formula	symmetry	case	method	remark	result
Tc–Cs pair (neutral atoms, isolated)	-	most stable electronic state found, plus sign indicates excess positive charge on the Cs side	scalar-relativistic r²SCAN	-	dipole moment (0.8 Å apart) 3.22 D; dipole moment (0.9 Å apart) 4.11 D; dipole moment (1 Å apart) 3.33 D; dipole moment (1.1 Å apart) 1.84 D; dipole moment (1.2 Å apart) 1.39 D; dipole moment (1.3 Å apart) 0.22 D
Cu2O(100) with 5.6 bridging OH per nm² (a model of copper's native oxide)	-	reaction Hf(OtBu)4 → Hf(OtBu)3* + OtBu* (with further changes of bonds; Hf(OtBu)4 = tetrakis(tert-butoxo)hafnium), 1.43 nm² cell, gas at 10 Pa	transition-state theory on r²SCAN+rVV10	this method missed its lab check on sticking probabilities; crowded by its periodic images; includes a rearrangement of the surface; with estimated vibrations	log10 of the prefactor of the reaction from the adsorbed state in s⁻¹ (250 °C) 13.2; log10 of the rate constant of the reaction from the adsorbed state in s⁻¹ (250 °C) 7.2
a-In2O3	-	In atom (bonded to 5 O; to 6 O without the defect; 2.85 Å from the defect) at an O vacancy holding two H (charge +2; as one H on metal and a hydroxyl; the missing O was bonded to 4 In; nearest metals In at 2.1 Å, In at 2.5 Å, In at 2.8 Å, In at 2.9 Å and In at 3.5 Å)	HSE06 on r²SCAN geometries	such values missed their lab check, which had only other elements; a learned potential made the glass	quadrupole coupling C_Q of ¹¹⁵In 193 MHz
amorphous indium gallium oxide with an atomic In:Ga ratio of 3:1	-	O atom (bonded to 2 In and 1 Ga at 1.85 to 2.17 Å), no defects, quench #2	r²SCAN	such values missed their lab check; a learned potential made the glass	quadrupole coupling C_Q of ¹⁷O 5.65 MHz; field-gradient asymmetry η 0.21
Si DB backed by three O atoms near the Si0.75Ge0.25(001)/SiO2 interface, Si0.75Ge0.25 strained to Si	-	3.6 Å into the amorphous SiO2 from interface 2, total charge 0, reaction: Si-H + HCl → Si-Cl + H2	HSE06 + transition-state theory with a kT/h prefactor	one path at one site in one model; not checked against measurements	log10 of the zero-point-corrected forward rate per second (at 125 °C) -7.1; log10 of the zero-point-corrected forward rate per second (at 400 °C) 1.3; log10 of the zero-point-corrected reverse rate per second (at 125 °C) -13.0; log10 of the zero-point-corrected reverse rate per second (at 400 °C) -2.2
amorphous indium zinc oxide with an atomic In:Zn ratio of 1:1	-	O atom (bonded to 2 In and 1 Zn; 2.67 Å from the defect) at an O vacancy (charge +2; the missing O was bonded to 2 In and 1 Zn; nearest metals In at 2.0 Å, In at 2.1 Å, Zn at 2.8 Å, Zn at 3.3 Å and Zn at 3.5 Å)	r²SCAN	such values missed their lab check; a learned potential made the glass	quadrupole coupling C_Q of ¹⁷O 4.88 MHz; field-gradient asymmetry η 0.86
amorphous indium zinc oxide with an atomic In:Zn ratio of 2:1	-	In atom (neighbours O at 2.06, 2.12, 2.14 and 2.38 Å; nearest metal Zn at 2.93 Å; 1.84 Å from the defect) with the most spin in its sphere at an O vacancy (charge +1; the missing O was bonded to 3 In; nearest metals In at 1.8 Å, In at 2.3 Å, In at 3.4 Å, In at 3.6 Å and In at 3.7 Å)	r²SCAN	a learned potential made the glass; it may ionize in a larger cell; this form is never the stable one in HSE06	net s spin on the atom (in its PAW sphere) 0.113 electrons; net p spin on the atom (in its PAW sphere) 0.073 electrons; net d spin on the atom (in its PAW sphere) 0.003 electrons
clean Si(001)-2×1	-	band of the antisymmetric Si-H stretch of SiH3 bonded to Si (2 modes per cell) at the reacting site after the step SiH4(g) → SiH3* + H* (at the two atoms of one dimer (bare Si and bare Si)), 2.4 nm² cell	r²SCAN+rVV10	the product may have lower forms	mean length of the stretching bonds 1.485 Å; Cartesian force constant between the bond's two atoms (along the bond) 16.7 eV/Å²
α-cristobalite SiO2(101) with 4.9 single silanols per nm²	-	reaction O-Hf(NEtMe)3* + HCOOH → O-Hf(NEtMe)2(O2CH)* + HNEtMe (co-reactant's ligand exchange; following O-H* + Hf(NEtMe)4 → O-Hf(NEtMe)3* + HNEtMe; the grafted Hf is bonded to one O and one OH of the surface), 1.63 nm² cell	rev-vdW-DF2//r²SCAN+rVV10	r2SCAN+rVV10 missed its lab check on barriers; a higher saddle may lie on the way; a lower path may exist; includes a rearrangement after desorption; the saddle may be that of another motion	overall barrier (largest rise from any state to a later one, desorption included) 0.52 eV
bilayer-stepped 4H-SiC(000-1), otherwise H-saturated	-	reaction Br* + H* → HBr(g) (recombinative desorption) at an atom of a step's edge and a top atom bonded to it (Si-Br and C-H), 2.62 nm² simulation cell	r²SCAN+rVV10	not checked against measurements	reaction energy (to the separated products) 3.93 eV; reaction energy (to the adsorbed products, before desorption) 3.54 eV; desorption energy of the gaseous product 0.39 eV
4-atom cobalt cluster supported on monolayer HfS2 in the 1T phase	-	unreacted adsorbed state	r²SCAN+rVV10	this method missed its lab check; the flat form isn't level	energy of the heaped or upright form less the flat-lying form 1.11 eV
TiI4 adsorbed on the hydroxylated monoclinic ZrO2 (-111) surface (4.5 bridging OH/nm²)	-	non-dissociative adsorption, θ = 0.75 nm⁻²	ωB97M-V//r²SCAN+rVV10	not checked against measurements; a bond of the surface opens	adsorption energy (negative if bound) -3.00 eV
clean molybdenum (110) surface	-	reaction Si(NCO)4 → Si(NCO)3* + NCO*, supercell area 1.12 nm², p_gas = 10 Pa	transition-state theory on r²SCAN+rVV10	this method missed its lab check on sticking probabilities	Arrhenius activation energy of the reaction from the adsorbed state (250 °C) 0.94 eV; log10 of the prefactor of the reaction from the adsorbed state in s⁻¹ (250 °C) 13.6; log10 of the rate constant of the reaction from the adsorbed state in s⁻¹ (250 °C) 4.6; log10 of the reverse rate constant in s⁻¹ (250 °C) 4.8; log10 of the forward rate per site in s⁻¹, ignoring the reverse reaction (250 °C) 4.1
bond-breaking step that turns adsorbed SiHF into adsorbed SiF plus hydrogen adatom on Co/Si-terminated CoSi(100)	-	-	optB88-vdW//rev-vdW-DF2	not checked against measurements	reaction energy (each species adsorbed separately) 0.19 eV
Si0.5Ge0.5(100), with OH on each dimer's Si and H on its Ge, on alternate sides of the row	-	surface Si atom (bonded to O, 2 Si and Ge; 1.6 Å below the surface's top heavy atom)	r²SCAN+rVV10	one random arrangement of the alloy	bond length Si-O 1.66 Å; shortest bond length Si-Si 2.35 Å; longest bond length Si-Si 2.37 Å; bond length Si-Ge 2.47 Å
a parallel bilayer of SnSe2 on GaSe in AbbA CaB stacking	-	sites lettered from the bottom, anions in capitals, strained to a common lattice	HSE06 on r²SCAN+rVV10 geometries	not checked against measurements	valence band maximum relative to the vacuum above (at 0.21 of the way from Γ to K) -6.166 eV; share of the valence band maximum on layer 1 from the bottom 87 %; share of the valence band maximum on layer 2 from the bottom 13 %; conduction band minimum relative to the vacuum above (at M) -5.050 eV; share of the conduction band minimum on layer 1 from the bottom 1 %; share of the conduction band minimum on layer 2 from the bottom 99 %
intermediate in the aqueous oxidation of the Si-H bond of SiHF2-H by peracetic acid	-	3 further explicit waters, etchant at 1 mol/L, multistep oxidation; at this point: adduct	ωB97M-V/SMD//B3LYP-D4	-	Si-H Wiberg bond order (bond to the leaving group) 0.84; intrinsic atomic orbital charge on the central Si 1.46 e; intrinsic atomic orbital charge on the leaving H -0.23 e; Si-O Wiberg bond order (new bond) 0.44
amorphous HfO2 with 6.7 OH per nm²	-	reaction MoO2Br2 → MoO2Br* + Br*, 1.19 nm² cell	optB88-vdW//r²SCAN+rVV10	not checked against measurements; one patch of a glass that a learned potential made; other bonds change too	reaction energy (from the separated reactants to the adsorbed products) -1.57 eV
ScAl7N8	Cm	La on Al's site, an ordered alloy, on the 2a site with 4 N neighbours at a mean 1.91 Å	HSE06	-	highest stable charge 1 e
wurtzite GaN	P63mc	interstitial Ga, net spin 0 μB at charge +3 and 1 μB at charge +2	r²SCAN	-	mass-weighted displacement ΔQ between the charge states (+3/+2) 2.78 amu^½ Å; largest displacement of an atom between the charge states (+3/+2) 0.16 Å
CHCCH* dissociation into CHC* and CH* on W(110)	-	-	harmonic transition-state theory on optB88-vdW//rev-vdW-DF2	the same calculation in rev-vdW-DF2 missed its lab check on barriers	log10 of the forward rate constant in s⁻¹ (200 °C) 9.4; log10 of the forward rate constant in s⁻¹ (300 °C) 10.1; log10 of the forward rate constant in s⁻¹ (400 °C) 10.6; log10 of the backward rate constant in s⁻¹ (300 °C, per site at unit coverages) -0.8
a-SiCN:H (39 at.% H, Si36N22C28H54)	-	reaction Si-C + NH3 → Si-NH2 + H-C of one molecule with one Si-C bond, min. found across such bonds	PBE0-D3(BJ) on r²SCAN+rVV10 geometries	barely checked against measurements; the glass is a bond-switching model; probably about 0.2 eV too low, to judge by coupled cluster on molecules	transition-state energy (relative to the free gas and the empty glass) 0.47 eV
monolayer SnS2 on monolayer GaSe (parallel, AbbA CaB stacking)	-	stacking listed bottom to top, anions in uppercase, layers strained to a common in-plane lattice constant	LDA	not checked against measurements	energy relative to AbbA BcA stacking 10.44 meV per unit cell; interlayer spacing between the facing atomic planes 2.957 Å; electrostatic potential step (vacuum above minus below) -61.1 mV; interlayer shear mode of rigid layers 16.9 cm-1; interlayer breathing mode of rigid layers 28.8 cm-1
gas-phase dissociative ionization e⁻ + Mo(O)Me → MoO⁺ + CH3 + 2 e⁻	-	-	PBE0-D3(BJ)//ωB97X-D3(BJ)	not checked against measurements; a ground state's spin is unsure	thermochemical threshold energy at 0 K 10.43 eV